Calculated properties

1. pre-reaction complex of the gas-phase ligand exchange HfCl₄ + In(CH₃)₃ → Hf(CH₃)Cl₃ + In(CH₃)₂Cl, spin singlet: ωB97X-D3(BJ) Hf–Cl distance (bond broken in the reaction) 2.51 Å, Mayer bond order of the Hf–Cl bond broken in the reaction 0.68, In–C distance (bond broken in the reaction) 2.21 Å, Mayer bond order of the In–C bond broken in the reaction 0.77, Hf-C bond distance (bond that forms during the reaction) 2.69 Å, Mayer bond order of the Hf–C bond formed in the reaction 0.33